First-principles data

Fe3Al2Si (P63/mmc, No. 194), V_Al× center, 36-atom supercell by HISS → density of states within about 0.4 eV of the Fermi level 0.240 states/eV per atom, spin polarisation near the Fermi level -18.60 %, net spin moment of the cell 41.18 μB, largest spin moment on one atom 2.616 μB
Sn3Te (P4/mmm), (110) surface, 12.3 Å film by GGA-PBEsol → surface energy 0.35 J/m²